With PBEsol, we obtain for Sc$_4$PdNi$_2$Cu (R$\bar{3}$m) (applied [0001]–[1$\bar{1}$00] shear of +3%) (remark: without LO-TO splitting) a highest phonon wavenumber at q = 0 (without LO–TO splitting) of 267 cm^-1.

With PBEsol, we obtain for LaAsO$_3$ (R3m) (remark: without LO-TO splitting) a highest phonon wavenumber at q = 0 (without LO–TO splitting) of 721 cm^-1.

With PBEsol, we obtain for HfV2S4 (Imma) a cell volume per atom of 16.5 Å3/atom.

With mBEEF, we obtain for Zr2As (P4/nmm) a N(E) within ~0.2 eV of E$_F$ of 0.560 states/eV per atom.

Calculations on CaNi4S8 (R-3m) with PBEsol yield a D$_{calc}$ of 3.543 g cm⁻³, an average nearest-neighbor distance ⟨d$_{NN}$⟩ of 2.291 Å, a unit cell dimension a of 6.653 Å, a lattice parameter c of 19.49 Å and a mean nearest-neighbour (NN) distance of sulfur for a coordination number of 3 of 2.253 Å.

Calculations on B$_3$N$_2$P (I$\bar{4}$m2) with GFN1-xTB (tight binding) yield a lowest zone-centre optic mode frequency (negative when imaginary) of 328.4 cm^-1.

With r²SCAN, we obtain for HfNb$_2$Mo$_5$ (I4/mmm) a D$_{calc}$ of 10.51 g cm⁻³, an average nearest-neighbor distance ⟨d$_{NN}$⟩ of 2.787 Å, a unit cell dimension a of 6.439 Å, a lattice parameter c of 6.433 Å and an avg. NN distance at the Hf site (8 neighbors) of 2.787 Å.

Calculations on Ba$_2$InO$_3$Br (P4/nmm) with r²SCAN+D3(BJ) yield a cell volume per atom of 19.9 Å3/atom.

Calculations on Mg$_3$BN$_3$ (P6$_3$/mmc) (-3% biaxial strain in (0001), no Poisson relaxation) with HSE06 yield a calculated smallest direct gap of 2.897 eV, an energy difference ΔE with respect to the unstrained lattice of 19.81 meV atom⁻¹ and an average in-plane normal stress (+ tensile, − compressive) of -9.061 GPa.

Calculations on ZrV$_3$C$_4$ (Pmm2) with PET-OMat-S (machine-learned potential) (remark: doubtful: it relaxed to a cell whose proportions differ from the given one's by over 8%) yield a cell volume per atom of 12.5 Å3/atom.

Calculations on InAl3PSb3 (R3m) (-1% uniaxial strain along [11-20]) with AM05 yield an energy difference ΔE with respect to the unstrained lattice of 0.722 meV atom⁻¹ and a tension-positive uniaxial stress of -0.811 GPa.

With WC, we obtain for Na2O (Fm-3m) a calculated smallest direct gap of 2.087 eV.

With MACE-MPA-0 (machine-learned potential), we obtain for ZrCo$_2$As$_2$ (I4/mmm) a lowest zone-centre optic mode frequency (negative when imaginary) of 79.84 cm^-1.

Calculations on TaNb$_4$W (C2/m) with PET-MAD-S 1.6 (machine-learned potential) yield an E$_{form}$ of -0.01 eV atom⁻¹.

Calculations on Cd$_5$ZnS$_2$Te$_4$ (P3m1) with PET-OMAD-S (machine-learned potential) (remark: without LO-TO splitting) yield a highest phonon wavenumber at q = 0 (without LO–TO splitting) of 296 cm^-1.

Calculations on Al$_4$SbPBi$_2$ (I$\bar{4}$) with MACE-MPA-0 (machine-learned potential) yield an elastic modulus C$_{44}$ of 29.78 GPa, a Poisson's ratio (Hill) of 0.316, a longitudinal sound speed in the polycrystalline material of 4.107 km/s, a polycrystalline transverse sound velocity of 2.130 km/s and a Debye temperature from elastic wave velocities of 232.0 K.

Calculations on LaNiAs (P6$_3$/mmc) with SevenNet-l3i5 (machine-learned potential) yield a lowest zone-centre optic mode frequency (negative when imaginary) of 64.35 cm^-1.

Calculations on SrHgSn (P6$_3$mc) with r²SCAN yield a lowest zone-centre optic mode frequency (negative when imaginary) of 45.58 cm^-1.

Calculations on chalcopyrite BeGeN$_2$ with PBEsol yield an elastic modulus C$_{13}$ of 144.2 GPa, an elastic modulus C$_{33}$ of 343.1 GPa, an elastic modulus C$_{44}$ of 193.9 GPa, a Poisson's ratio (Hill) of 0.217, a longitudinal sound speed in the polycrystalline material of 8.991 km/s and a polycrystalline transverse sound velocity of 5.402 km/s.

Calculations on YBiO$_2$I$_2$ (P4mm) with DD-r²SCANH yield a calculated E$_g$ of 3.19 eV.

Calculations on Mo$_2$CSi (P6$_3$/mmc) with r²SCAN (remark: without LO-TO splitting) yield a highest phonon wavenumber at q = 0 (without LO–TO splitting) of 588 cm^-1.

Calculations on FeMn$_3$Al$_2$ (P4/mmm) with r²SCAN yield a D$_{calc}$ of 5.657 g cm⁻³, an average nearest-neighbor distance ⟨d$_{NN}$⟩ of 2.578 Å and a mean nearest-neighbour (NN) distance of manganese for a coordination number of 8 of 2.595 Å.

With r²SCAN, we obtain for Cd$_2$Hg$_2$ZnSe$_5$ (R3m) ((10$\bar{1}$0)-plane biaxial strain: +2.4%) a unit cell dimension a of 4.224 Å, a lattice parameter c of 53.96 Å, a D$_{calc}$ of 6.340 g cm⁻³, an average nearest-neighbor distance ⟨d$_{NN}$⟩ of 2.614 Å, a d$_{min}$(Hg–first shell) of 2.673 Å and a longest Hg bond length in the first coordination shell of 2.688 Å.

Calculations on Tl$_2$VF$_6$ (Fm$\bar{3}$m) with SCAN+rVV10 yield a spin polarisation of the electronic states near the Fermi level of 100 % and a maximum local spin moment of 1.010 μB.